First-principles data

We ran r²SCAN on NaPrO2 (I4_1/amd, No. 141) (T = 300 K) and found that its ω at 50% κ_ph accumulation (100 nm grains) is 80 cm-1 and its ω at 90% κ_ph accumulation (100 nm grains) is 263 cm-1.
We ran HSE06 + SOC on electrons as charge carriers in Y2Mo4O15 (P2_1/c, No. 14) and found that its S (600 K, doping 1e+18 cm⁻³) is -697 μV K⁻¹, its S (600 K, doping 1e+19 cm⁻³) is -499 μV K⁻¹, its S (600 K, doping 1e+20 cm⁻³) is -301 μV K⁻¹ and its S (600 K, doping 1e+21 cm⁻³) is -108 μV K⁻¹.
When hole carriers in hexagonal Sb2Te (P-3m1, No. 164) is calculated with r2SCAN + SOC (remark: The undoped crystal's own electrons and holes change the coefficient by 10 μV/K or more up to 10¹⁹ per cm³ at 300 K, up to 10²⁰ at 600 K and up to 10²⁰ at 900 K, and the second set's often at heavier doping and lower temperature too. Those values, of which some even have their sign reversed, hang on the gap, and on giving electrons and holes the same relaxation time. r2SCAN usually makes a gap too narrow), the S (900 K, doping 1e+18 cm⁻³) is -6 μV K⁻¹, the S (900 K, doping 1e+19 cm⁻³) is 1 μV K⁻¹, the S (900 K, doping 1e+20 cm⁻³) is 58 μV K⁻¹ and the S (900 K, doping 1e+21 cm⁻³) is 55 μV K⁻¹.
When electrons as charge carriers in half-Heusler TaPtGa is calculated with r2SCAN + SOC (remark: The undoped crystal's own electrons and holes change the coefficient by 10 μV/K or more up to 10¹⁸ per cm³ at 900 K, and the second set's often at heavier doping and lower temperature too. Those values hang on the gap, and on giving electrons and holes the same relaxation time. HSE06 gives these bands a gap of 1.49 eV), the maximum power factor per unit relaxation time (PF/τ) at room temperature is 7.3 ×10¹⁰ W/(m K² s), the maximum power factor per unit relaxation time (PF/τ) at 600 K is 18 ×10¹⁰ W/(m K² s) and the maximum power factor per unit relaxation time (PF/τ) at 900 K is 40 ×10¹⁰ W/(m K² s).
When Cu3GeO4 (Pmn2_1, No. 31) is calculated with PBEsol+U, the maximum longitudinal piezoelectric stress coefficient is 0.64 C m⁻², the magnitude of the hydrostatic piezoelectric coefficient d_h is 0.9 pC/N, the highest thickness coupling coefficient k_t² is 2.2 % and the maximum clamped-film piezoelectric constant e_31,f is 1.20 C m⁻².
When PdB2S4O16 (P-1, No. 2) is calculated with r2SCAN+rVV10, the E above hull is 6 meV atom⁻¹, the cohesion energy is 4.75 eV atom⁻¹ and the mass density is 3.03 g/cc.
We ran r2SCAN+rVV10 and PBEsol+U on Zn2MnTe3 (Cc) and found that its maximum longitudinal piezoelectric stress coefficient is 0.04 C m⁻², its maximum longitudinal piezoelectric strain constant is 0.8 pC/N, its max. shear d coefficient is 1.8 pC/N, its magnitude of the hydrostatic piezoelectric coefficient d_h is 0.1 pC/N, its maximum longitudinal piezoelectric voltage coefficient is 8.9 mV m/N and its highest thickness coupling coefficient k_t² is 0.0 %.
When holes in MgCdZn2Te4 (I-42m) is calculated with r2SCAN + SOC, the maximum power factor per unit relaxation time (PF/τ) at room temperature is 6.3 ×10¹⁰ W/(m K² s), the maximum power factor per unit relaxation time (PF/τ) at 600 K is 18 ×10¹⁰ W/(m K² s) and the maximum power factor per unit relaxation time (PF/τ) at 900 K is 35 ×10¹⁰ W/(m K² s).
When electrons as charge carriers in silver(I) arsenate (Ag3AsO4) (P-43n, No. 218) is calculated with r2SCAN + SOC (remark: The undoped crystal's own electrons and holes change the coefficient by 10 μV/K or more up to 10¹⁹ per cm³ at 300 K, up to 10¹⁹ at 600 K and up to 10²⁰ at 900 K, and the second set's often at heavier doping and lower temperature too. Those values hang on the gap, and on giving electrons and holes the same relaxation time. r2SCAN usually makes a gap too narrow. HSE06 gives these bands a gap of 1.23 eV), the maximum power factor per unit relaxation time (PF/τ) at room temperature is 1.9 ×10¹⁰ W/(m K² s), the maximum power factor per unit relaxation time (PF/τ) at 600 K is 5.3 ×10¹⁰ W/(m K² s) and the maximum power factor per unit relaxation time (PF/τ) at 900 K is 9.4 ×10¹⁰ W/(m K² s).
We ran r2SCAN+U on MnVF4 (Cmmm) and found that its d_NN(V–F) is 2.08 Å and its d_NN(Mn–F) is 2.11 Å.
We ran r2SCAN+rVV10 on InAsSe (Pnma, No. 62) (T = 600 K) and found that its κ-weighted median phonon group velocity for transport along the most conductive direction is 1.6 km/s and its median relaxation time of heat-carrying phonons along the highest-κ direction is 9.3 ps.
We ran HSE06 on orthorhombic copper(II) tantalate (Pmmm, No. 47) and found that its optical permittivity ε_opt is 4.90, its refraction index is 2.21, its optical anisotropy Δn is 0.136, its below-gap reflectance is 0.143 and its electronic polarisability is 14.3 Å³ per formula unit.